Computed values

r2SCAN meta-GGA gives MgAg3 (P63/mmc, #194) a density of states within about 0.2 eV of the Fermi level of 0.253 states/eV per atom.
DFT (PBEsol) gives a (100) slab of Sc3SiSe (thickness ≈ 15 Å, indices referred to the ordered cell, Y substituted for the outermost Sc) a density of states within about 0.2 eV of the Fermi level of 1.223 states/eV per atom.
DFT (PBEsol) predicts that Cl at the Se position (Cl_Se) in FeTeSe (P2/m, #10) (1 in every 8 substituted) (remark: doubtful: the smearing may have much effect on the result) has a spin polarisation near the Fermi level of -0.71 %, a net spin moment of the cell of 0.847 μB and a largest spin moment on one atom of 0.298 μB.
SOGGA11 gives Ti4Cu2Al3Pt (Amm2, #38) a density of states within about 0.4 eV of the Fermi level of 0.887 states/eV per atom, a spin polarisation near the Fermi level of -0.03 % and a largest spin moment on one atom of 0.130 μB.
PET-MAD-S 1.6 (machine-learned potential) predicts that InAl3P2Sb2 (Cm, #8) has a bulk modulus of 60 GPa.
HSE06 hybrid DFT gives a (001) slab of Au2Cu (thickness: approx. 11 Å) a calculated band gap of 0.0 eV.
MS1 gives the (010) Cd3Hg2S2Te3 surface (Cm, #8) (t_film = 4.4 Å) an electron affinity of 3.7 eV.
HSE06 hybrid DFT gives the (010) InGa4PAs4 surface (Imm2, #44) (t_film = 8.1 Å) a calculated smallest direct gap of 1.828 eV.
PET-OMAD-S (machine-learned potential) gives the (10-10) surface of SnAs (P63/mmc) (10.3 Å film) a surface energy of 0.5 J/m2.
HSE06 hybrid DFT predicts that Te at the As position (Te_As) (site 1 of 3) in Al6PAs5 (C222, #21) (1 in every 10 substituted) has a calculated widest gap near the Fermi level of 1.786 eV and a calculated gap between filled and empty levels of 0.000 eV.
HISS gives the (010) surface of MgHg4Te5 (R3m) (6.9 Å film) (remark: doubtful: the cell's symmetry or starting geometry may have kept it from a lower structure) a calculated band gap of 1.9 eV.
DFT-LDA gives the (001) surface of La3Au2Si4 (C2/m) (8.3 Å film) (remark: doubtful: it includes the strain energy of another functional's geometry) a surface energy of 1.3 J/m2.
r2SCAN50 gives Li at the Nb position (Li_Nb) in B-Nb2O5 (1 in every 8 substituted) a calculated gap between filled and empty levels of 5.899 eV, a net spin moment of the cell of 4 μB and a largest spin moment on one atom of 1.457 μB.
PET-OMat-S (machine-learned potential) gives CaPd3Au2 (R-3m, #166) (remark: without LO-TO splitting) a top optical phonon of 224 cm-1.
r2SCAN meta-GGA gives a neutral Ga vacancy defect (Vac_Ga) (4-fold site) in Ba6Ga5O (R-3c, #167) (24-atom host supercell) a mean outward shift of the defect site's first shell of neighbours of 0.003 Å and a largest shift of a host atom of 0.124 Å.
HSE06 hybrid DFT gives a (10-10) film of AuGa (about 10 Å thick, with Pb for the outermost Ga) a calculated band gap of 0.0 eV.
r2SCAN+D3(BJ) predicts that neutral Se on the Te site (Se_Te) (site 3 of 6) in Bi4Sb2Se3Te6 (P3m1, #156) (60-atom host supercell) has a calculated widest gap near the Fermi level of 0.442 eV and a calculated gap between filled and empty levels of 0.442 eV.
HSE06 hybrid DFT predicts that the (0001) AgIn12Bi6 surface (R-3, #148) (t_film = 9.2 Å) (remark: doubtful: it includes the strain energy of another functional's geometry) has a surface energy of 0.3 J/m2.
HSE06 hybrid DFT predicts that Be at the Al position (Be_Al) in Ga3AlBAs5 (Imm2, #44) (1 in every 5 substituted) (remark: doubtful: it includes the strain energy of another functional's geometry) has a substitution energy of 1.1 eV.
HSE06 hybrid DFT predicts that an isolated sheet of Bi5SbSe3Te6 has a calculated widest gap near the Fermi level of 1.179 eV and a calculated gap between filled and empty levels of 1.179 eV.
r2SCAN+D3(BJ) gives a sheet of PtSSe (Pm) (1 layer) a cleavage energy of 0.4 J/m2.
PET-OMat-S (machine-learned potential) predicts that Ir2CuPd (F222, #22) has a volume of 14 Å³/atom.
DFT (PBEsol) predicts that Zn at the Al position (Zn_Al) (site 1 of 2) in MnGaAl (Amm2, #38) (1 in every 12 substituted) has a lattice constant a of 4.205 Å, a lattice constant b of 5.220 Å, a lattice constant c of 8.417 Å, a mean distance from the doped site to its 10 nearest neighbours of 2.680 Å and a change in volume per atom of 0.031 %.
optB88-vdW predicts that an isolated sheet of HfTaSe2Te2 (C2/m, #12) (1-layer) (remark: doubtful) has a work function of 4.9 eV.
HSE06 hybrid DFT predicts that a neutral N vacancy defect (Vac_N) (site 3 of 8) in InGa6AlN8 (P3m1, #156) (48-atom supercell, referenced to the pure elements) (remark: doubtful: it includes the strain energy of another functional's geometry) has a defect formation energy of 4.2 eV.
TM gives Sn at the Mg position (Sn_Mg) (site 3 of 3) in Mg5Ag6Al (C2/m, #12) (1 in every 10 substituted) (remark: doubtful: it includes the strain energy of another functional's geometry) a substitution energy of 0.2 eV.
DFT (PBEsol) predicts that the (010) ScInZnSe3 surface (P21/m, #11) (t_film = 3.9 Å) has an electron affinity of 3.7 eV.
DFT (PBEsol) predicts that CsAuTeSe2 (C2/c, #15) has a calculated widest gap near the Fermi level of 0.566 eV and a calculated gap between filled and empty levels of 0.566 eV.
HSE06 hybrid DFT gives Sc3GaAlN5 (Imm2, #44) a calculated band gap of 1.8 eV.
r2SCAN meta-GGA gives Hf2ScRh2In3 (Ama2) a calculated band gap of 0.0 eV.
HSE06 hybrid DFT predicts that a (110) slab of Fe4Ir (~9 Å slab cut parallel to {310} of the cubic parent structure, with Mn occupying the outermost Fe sites) has a net moment of 2.8 μB/atom.
DFT (PBEsol) gives Al2MnWO8 (Cmmm) a largest spin moment on one atom of 2.449 μB.